Simulation summary

[PBE] Y₂GaInN₄ in Cm: CBM effective mass = 0.14 m_e